When As2O3 (space group R3m) (-3% uniaxial strain along [1-100]) is calculated with rev-vdW-DF2 (remark: doubtful: it relaxed to a cell whose proportions differ from the given one's by over 8%), the energy relative to the unstrained cell is 5.966 meV/atom and the uniaxial stress, positive in tension is -3.364 GPa. We ran optPBE-vdW on chalcopyrite cadmium tin diarsenide (+2% uniaxial strain parallel to [100]) and found that its energy relative to the unstrained cell is 1.356 meV/atom and its uniaxial stress, positive in tension is 0.776 GPa. When O3-NaO$_{2}$Sc (+4.5% [0001]/[1$\bar{1}$00] shear strain) is calculated with PET-OMat-S (machine-learned potential), the energy relative to the unstrained cell is 3.430 meV/atom and the shear stress is 2.145 GPa. When O1-NiO2 (space group P-3m1) (+2.25% shear strain between [11-20] and [1-100]) is calculated with r²SCAN+D3(BJ), the energy relative to the unstrained cell is 2.274 meV/atom and the shear stress is 3.337 GPa. When ordered Ba$_{0.25}$Sr$_{0.75}$O$_{2}$ (space group Fmmm, orthorhombic) (-3% uniaxial strain parallel to [001]) is calculated with DFT-r2SCAN, the energy relative to the unstrained cell is 9.597 meV/atom and the uniaxial stress, positive in tension is -6.548 GPa. When AuW$_{3}$ (space group Pm$\bar{3}$n, cubic) (-0.8% uniaxial strain parallel to [111]) is calculated with r²SCAN+SOC, the energy relative to the unstrained cell is 0.256 meV/atom and the uniaxial stress, positive in tension is -0.651 GPa. When CoFeRu$_{4}$Sc$_{6}$ (space group P4/mmm, tetragonal) (uniaxial strain ∥ [100]: +3%, transverse dimensions constant) is calculated with DFT-r2SCAN (remark: doubtful), the energy relative to the unstrained cell is 7.852 meV/atom and the uniaxial stress, positive in tension is 5.402 GPa. When ordered Cd$_{0.4}$Hg$_{0.6}$S (space group R3m, rhombohedral) (+1.2% uniaxial strain parallel to [1$\bar{1}$00]) is calculated with SOGGA, the energy relative to the unstrained cell is 0.462 meV/atom and the uniaxial stress, positive in tension is 0.558 GPa. We ran MACE-MPA-0 (machine-learned potential) on As$_{4}$CaLi$_{2}$Zr (space group P4mm, tetragonal) ((110) in-plane biaxial strain of +1.5%) and found that its energy relative to the unstrained cell is 3.164 meV/atom and its mean in-plane stress, positive in tension is 1.694 GPa. We ran MACE-MPA-0 (machine-learned potential) on Ag$_{3}$InO$_{8}$P$_{2}$ (space group C2/m, monoclinic) (+3% (001) biaxial strain, out-of-plane dimension fixed) and found that its energy relative to the unstrained cell is 13.32 meV/atom and its mean in-plane stress, positive in tension is 4.944 GPa. We ran MACE-MPA-0 (machine-learned potential) on AlF$_{6}$NiTl (space group P312, trigonal) ((0001) in-plane biaxial strain of +3.6%) and found that its energy relative to the unstrained cell is 14.29 meV/atom and its mean in-plane stress, positive in tension is 3.840 GPa. We ran optPBE-vdW on PtS$_{6}$Sn$_{2}$ (space group C2/m, monoclinic) ((001) in-plane biaxial strain of -1%) and found that its energy relative to the unstrained cell is 1.194 meV/atom and its mean in-plane stress, positive in tension is -0.776 GPa. When Al$_{3}$Zr$_{5}$ (space group I4/mcm, tetragonal) (-2.25% uniaxial strain parallel to [001]) is calculated with MACE-MPA-0 (machine-learned potential), the energy relative to the unstrained cell is 4.327 meV/atom and the uniaxial stress, positive in tension is -2.994 GPa. When Co$_{2}$HgRhSc$_{4}$ (space group R$\bar{3}$m, rhombohedral) ((0001) in-plane biaxial strain of -2.4%) is calculated with MACE-MPA-0 (machine-learned potential), the energy relative to the unstrained cell is 9.690 meV/atom and the mean in-plane stress, positive in tension is -3.877 GPa. We ran MACE-MPA-0 (machine-learned potential) on ordered Cs$_{0.5}$Na$_{0.5}$BiTi$_{2}$O$_{6}$ (space group Amm2, orthorhombic) ((001) in-plane biaxial strain of -1%) and found that its energy relative to the unstrained cell is 1.654 meV/atom and its mean in-plane stress, positive in tension is -1.818 GPa. When CaZrSiGeO7 (space group P1) (-1.6% biaxial strain in the (001) plane) is calculated with PET-OMat-S (machine-learned potential), the energy relative to the unstrained cell is 4.449 meV/atom and the mean in-plane stress, positive in tension is -3.376 GPa.